| formula | symmetry | case | method | remark | result |
|---|---|---|---|---|---|
| SiI adsorbed on Si-terminated PtSi(011) (axes b < a < c) | - | - | optB88-vdW//rev-vdW-DF2 | the same calculation in rev-vdW-DF2 missed its lab check; some starts fell apart, so it may be short-lived | formation energy referenced to gas-phase SiH<sub>4</sub>, HI and H<sub>2</sub> -1.28 eV |
| YF<sub>3</sub>(010) | - | reaction Y* + 3 F* + 2 H2(g) → Y vacancy + YH2F(g) + 2 HF(g) at a top Y atom (originally bonded to 8 F), 1.66 nm² cell | r2SCAN+rVV10 | this method missed its lab check on which materials etch | overall reaction energy per removed atom 11.45 eV |
| Ti2N (dititanium nitride) | P42/mnm, #136 | Au atom occupying a N lattice site | PBEsol on r2SCAN geometries | not checked against measurements | dissolution energy of Au with bulk Au and N<sub>2</sub> as reference states 8.25 eV |
| ordered Hf<sub>0.5</sub>Zr<sub>0.5</sub>O<sub>2</sub> | Pc | Ga dopant on a Hf site (Ga<sub>Hf</sub>), net spin 2 μB at charge +1 and 1 μB at charge 0, in a metastable form at charge +1 | HISS | the same atoms are lower as another defect; the host itself traps this carrier about as well; this method missed its lab check | (+1/0) CTL above the VBM 0.97 eV; (+1/0) CTL below the CBM 5.52 eV |
| tungsten adatom on copper (110) | - | - | r2SCAN+rVV10 | the adatom is metastable, as it's lower once it enters or rearranges the surface; functionals disagree on its spin | energy change when the adatom swaps with a surface atom -0.861 eV |
| hydroxyl-covered monoclinic ZrO<sub>2</sub>(-111) with 4.5 bridged OH groups per nm² | - | band of the antisymmetric C-H stretch of CH3 bonded to Si (6 modes per cell) at the reacting site after the step O-H* + SiMe3(NMe2) → O-SiMe3* + HNMe2, 1.3 nm² cell | r2SCAN+rVV10 | such values missed their lab check in r2SCAN+rVV10; the product may have lower forms | ω<sub>harm</sub> (lowest mode of the band) 3075 cm^-1; maximum harmonic wavenumber among the band's modes 3104 cm^-1 |
| amorphous oxide with a metal composition of In:Ga:Zn = 5:1:6 | - | Zn atom (bonded to 4 O at 1.96 to 2.02 Å), defect-free, quenched sample 3 | DFT-r2SCAN | such values missed their lab check; a learned potential made the glass; the sign means little, as η is near 1 | ⁶⁷Zn quadrupolar coupling constant C_Q 14.5 MHz; asymmetry η<sub>Q</sub> of the quadrupole coupling tensor 0.92 |
| Cr3Si-type Nb<sub>3</sub>Os | - | r2SCAN structure | DFT-PBEsol | - | average Fermi velocity 4.68 ×10⁵ m/s |